DFT results

Task: estimate the DFT (r2SCAN) result for a neutral missing Ba atom in BaMg₅Ga₂ (space group Immm, No. 71) (32-atom cell).
Answer: mean radial displacement of the defect's first coordination shell (positive outward) -0.017 Å and maximum host-atom displacement 0.075 Å

Q: What does DFT (r2SCAN) give for a neutral missing Hf atom (site 1 of 2) in Hf₃Si₃N₈ (space group C2, No. 5) (28-atom cell)?
A: The mean radial displacement of the defect's first coordination shell (positive outward) is -0.274 Å and the maximum host-atom displacement is 1.167 Å.

Q: What does hybrid DFT (HSE06) give for a neutral missing As atom (site 3 of 4) in Al₃As₂Sb (space group Pm, No. 6) (48-atom cell)?
A: The mean radial displacement of the defect's first coordination shell (positive outward) is -0.182 Å and the maximum host-atom displacement is 0.720 Å.

Task: estimate the DFT (PBEsol) result for a neutral La-on-Rb antisite (site 2 of 2) in Rb₃LaCl₆ (space group R3̄, No. 148) (30-atom cell).
Answer: mean radial displacement of the defect's first coordination shell (positive outward) -0.322 Å and maximum host-atom displacement 1.436 Å

Task: estimate the DFT (r2SCAN) result for a neutral missing Au atom (site 4 of 4) in Au₃CuSn₄ (space group P3̄m1, No. 164) (48-atom cell).
Answer: mean radial displacement of the defect's first coordination shell (positive outward) -0.121 Å and maximum host-atom displacement 0.140 Å

Q: What does DFT (r2SCAN) give for a neutral Ga-on-Sc antisite in Sc3FeGa3Sn2 (space group P-62m) (27-atom cell) (remark: doubtful: the result may have an error that comes from the set-up or the analysis)?
A: The mean radial displacement of the defect's first coordination shell (positive outward) is 0.008 Å.

Q: What does DFT (PBEsol) give for a neutral missing U atom in UPd₂Al₃ (space group P6/mmm, No. 191) (36-atom cell) (remark: not the ground state)?
A: The mean radial displacement of the defect's first coordination shell (positive outward) is -0.006 Å and the maximum host-atom displacement is 0.083 Å.

Task: estimate the r²SCAN+rVV10 result for a neutral missing W atom (site 3 of 4) in ordered WSe₁.₅Te₀.₅ (space group P3m1, No. 156) (36-atom cell).
Answer: mean radial displacement of the defect's first coordination shell (positive outward) -0.035 Å and maximum host-atom displacement 0.184 Å

Task: estimate the DFT (r2SCAN) result for a neutral missing vanadium atom (site 1 of 2) in MgV₂HfO₆ (space group R3, No. 146) (40-atom cell).
Answer: mean radial displacement of the defect's first coordination shell (positive outward) 0.223 Å and maximum host-atom displacement 0.246 Å

Q: What does DFT (r2SCAN) give for a neutral In-on-As antisite (next to 3 Ga and 1 In) in InGa₃N₂As₂ (space group Pm, No. 6) (32-atom cell)?
A: The mean radial displacement of the defect's first coordination shell (positive outward) is 0.127 Å and the maximum host-atom displacement is 0.262 Å.

Q: What does DFT (r2SCAN) give for a neutral Tl-on-Os antisite in OsTlO₃ (space group R3̄, No. 148) (40-atom cell)?
A: The mean radial displacement of the defect's first coordination shell (positive outward) is 0.293 Å and the maximum host-atom displacement is 0.375 Å.

Q: What does r²SCAN+rVV10 give for a neutral At vacancy in MnAt2 (space group C2/m) (36-atom cell)?
A: The mean radial displacement of the defect's first coordination shell (positive outward) is 0.312 Å and the maximum host-atom displacement is 0.328 Å.